crystal & case & theory & remark & result \\
\hline
bare C54-TiSi2(001) & reaction AcOH → OAc* + H* (by O-H scission, with further changes of bonds; AcOH = acetic acid), 1.57 nm² cell & rev-vdW-DF2//r²SCAN+rVV10 & r2SCAN+rVV10 missed its lab check on barriers; includes a rearrangement of the surface; its electronic state is in doubt; other bonds change too; the slab has a lower form & activation barrier from the adsorbed state 0.81 eV \\
aqueous cleavage of the Si-O bond of Si(OH)-O at a bridgehead of the cage Si(OSiH2O)3SiH (a cluster model of SiO2) by water & associative pathway in pure water, 3 extra explicit H2O & r²SCAN-D4/SMD//B3LYP-D4 & this method missed its lab check & G$_{rel}$ of the reactant complex (RC) at 25 °C, with the infinitely separated reactants set to zero 12.4 kJ mol⁻¹; free energy of the Si–O bond-forming transition state TS1 relative to the isolated reactants at 25 °C 51.8 kJ mol⁻¹; ΔG(separated reactants → intermediate adduct) at 25 °C 45.9 kJ mol⁻¹; G$_{rel}$ of the second TS (Si–O bond rupture with 3 H transfers, 25 °C, isolated reactants = 0) 79.3 kJ mol⁻¹; Gibbs free energy change from the separated reactants to the product complex at 25 °C 7.7 kJ mol⁻¹ \\
ferroelectric orthorhombic zirconia & W dopant on a Zr site ($\mathrm{W_{Zr}}$) & DD-RSH-CAM & - & emission FWHM at 300 K for hole capture in charge state +1 0.73 eV \\
CHCHCHCHC(ads) → CHCHCHC(ads) + CH(ads) on TiSi(210) (Si termination, cell axes b < c < a) & - & harmonic transition-state theory on rev-vdW-DF2 & this method missed its lab check on barriers; the barrier may be too low, as DFT didn't follow the whole path & log10 k$_{f}$(200 °C) in s⁻¹ 1.0; log10 k$_{f}$(300 °C) in s⁻¹ 3.2; log10 k$_{f}$(400 °C) in s⁻¹ 4.7; log10(k$_{rev}$/s⁻¹) at 300 °C, per site at unit coverages 2.4 \\